{"compound": "rhombohedral TiSn3S6Se2", "space_group": "No. 166", "method": "PBEsol+DMFT", "largest local d moment surviving at long times in the paramagnet [μB]": 0.039, "max. d-shell μ_inst [μB]": 1.395}
{"compound": "monoclinic Hg2Mg3Se3Te2", "space_group": "No. 8", "method": "hybrid DFT (HSE06)", "calculated minimum direct band gap [eV]": 1.448}
{"compound": "hexagonal KBaBi", "space_group": "No. 189", "method": "hybrid DFT (HSE06)", "calculated minimum direct band gap [eV]": 0.753, "harmonic average of the effective mass of holes over crystal directions [m_0]": 0.255}
{"compound": "orthorhombic CuBrI", "space_group": "No. 36", "system": "pressure: 4 GPa", "method": "r2SCAN+D3(BJ)", "mean density of states in a window of roughly ±0.2 eV centred on EF [states/eV per atom]": 1.403}